{"formula": "monoclinic potassium bismuth selenide (K3BiSe4)", "sg": "C2/m", "case": "cell parameters taken from Ag3BiSe4", "xc": "DFT (PBEsol)", "⟨dNN⟩ [Å]": 2.710, "d_avg (K site to first-shell neighbours) [Å]": 2.837}
{"formula": "orthorhombic Zr3VCo2 intermetallic", "sg": "Fmm2", "xc": "TPSS", "calculated energy gap [eV]": 0.00}